Computed values

crystal, space group, system, functional, electron affinity [eV], measured
monoclinic ordered BeGeAs₁.₅P₀.₅ (110) surface, "C2, #5", "outermost layer a half-occupied layer of As, subsurface Be, As and Ge, from the bulk band edges", r²SCAN, 3.68, -
monoclinic strontium thiocyanate (Sr(SCN)₂), "C2/c, #15", "(111) face, outermost layer S, subsurface C, from the bulk band edges", r²SCAN, 2.46, -
Hg2SnSiP4, I-4, "(101) surface, ending in half a plane of P over Hg, from the bulk band edges", HSE, 4.74, -
monoclinic BaSnO₂ (100) surface, "P2₁/c, #14", "outermost layer O, subsurface Sn and O, from the bulk band edges", r²SCAN, 3.51, -
double perovskite Sr₂MnMoO₆ (001) surface, "P2₁/c, #14", "outermost layer 2 O, subsurface MnMo, from the bulk band edges", r2SCAN+U, 3.82, -
rhombohedral antimony selenide (Sb₂Se₃), "R-3c, #167", "(0001) face, outermost layer Sb, subsurface 3 Se, from the bulk band edges", r2SCAN+rVV10, 3.76, Sb2Se3 (Pnma): electron affinity 4.15 eV
monoclinic ZnSnSbAs (001) surface, "Cc, #9", "outermost layer a half-occupied layer of SbAs, subsurface ZnSn, from the bulk band edges", HSE, 4.36, -
Y2ScN3, Immm, "(010) surface, ending in Y2ScN3 over Y2ScN3, from the bulk band edges", r²SCAN, 2.92, -